Computed values

According to r²SCAN, Hf8Ti3Ta5Al12 [P6mm] has a ΔH_f of -0.44 eV/atom. According to the Bethe-Salpeter equation for an X-ray absorption spectrum (on r²SCAN's bands), PF3 [Pnma] has a X-ray absorption cross section at the first maximum of the phosphorus K edge from the Bethe–Salpeter equation of 1.28 Mb. According to r²SCAN, the luzonite-type Ga0.75Al0.25As(310) surface has a surface energy of 0.94 J m-2. At the r²SCAN+rVV10 level, cubic Sc4SbTe3 [#221] shows a density of 5.66 g cm⁻³, a decomposition energy (negative if stable) of 52 meV/atom, a cohesive energy E_c of 4.67 eV/atom and a total density of states (TDOS) at E_F of 0.60 per eV per atom. According to r²SCAN, tetragonal gadolinium copper oxide (GdCuO2) [#141] has a density of 6.89 g cm⁻³, a decomposition energy (negative if stable) of 111 meV/atom and a cohesive energy E_c of 5.81 eV/atom. At the HSE06, with r²SCAN's spin-orbit correction level, MgGa2Te4 [I-4] (wavelength: 430, thickness: 400, diameter: 20, bias: 0.8, gap: HSE06, bands: semilocal) shows a theoretical absorber energy bandgap (E_g) in the photodiode of 1.91 eV. According to r²SCAN+rVV10, rhombohedral GaGeAsSe [#160] has a ΔH_f of -0.35 eV/atom. According to r²SCAN, hexagonal K [#194] has a phonon-limited resistivity at 300 K along the most conductive direction (r2SCAN) of 3.38 μΩ·cm. At the r²SCAN+U level, tetragonal cobalt vanadium oxide (Co2VO4) [#76] shows a volume of 10.6 Å^3/atom. According to r²SCAN+U, the rhombohedral Ba2NiTeO6(01-12) surface [#166] has an ionisation energy of 4.53 eV. At the r²SCAN level, the cubic ordered Mg0.75Hg0.25(110) surface [#221] shows a surface energy of 0.74 J m-2. At the r²SCANh level, α-SnO [#129] shows a magnetic moment of 0.00 μB per atom.